{"formula": "α-cristobalite SiO2(101) slab with single (Q3) silanols at a coverage of 4.9 nm⁻²", "case": "surface O atom (bonded to H and Si, and to La of the adsorbate; level with the adsorbate-free surface's top heavy atom) beside the adsorbed product of the step La-O-H* + Hf(NMe2)4 → La-O-Hf(NMe2)3* + HNMe2 (earlier: LaCp3 binds at O-H and loses Cp as CpH, then H2O replaces the grafted group's Cp with OH, releasing CpH (twice)), coverage 0.61 per nm²", "xc": "r2SCAN+rVV10", "remark": "the product may have lower forms", "bond distance R(O–H) [Å]": 0.97, "bond distance R(O–Si) [Å]": 1.65, "O(surface)-La(adsorbate) bond distance [Å]": 2.76}